Calculated properties

Task: estimate the r²SCAN ΔSCF on r²SCAN+rVV10 geometries result for an O atom (in Cl2OW; bonded to W) of reacted WOCl4 (split into Cl2OW (on Al and O) and 2 × Cl (on Al)) on pristine α-Al$_{2}$O$_{3}$(0001) (coverage 0.73 per nm²) (remark: its lab check passed, but had no case like this; other products may be lower).
Answer: initial-state contribution to the O 1s core-level shift relative to the substrate peak 2.29 eV